Calculated properties

Q: What does ωB97X-D3(BJ) give for gaseous GaI2⁻ (singlet, anion of: gallium diiodide)?
A: The Ga-I distance (center to ligand) is 2.723 Å and the I-Ga-I angle is 99 degrees.